| Compound | System | Method | Remark | +2/+1 CTL referenced to the 4H-SiC VBM [eV] | +2/+1 transition level below the CBM of 4H-SiC [eV] | Defect level (+2/+1) above EV of a-SiO2 [eV] | (+2/+1) charge transition level below the CBM of amorphous SiO2 [eV] | +1/0 CTL referenced to the 4H-SiC VBM [eV] | +1/0 transition level below the CBM of 4H-SiC [eV] |
|---|---|---|---|---|---|---|---|---|---|
| Si_C near the nitrided SiO2/4H-SiC(11-20) interface | interface 2, 2.1 Å deep in SiC (4H polytype), site with Si coordination number 4 | HSE06 hybrid DFT | one site in one model; this method missed its lab check | 0.00 | 3.13 | 2.60 | 4.87 | 0.28 | 2.85 |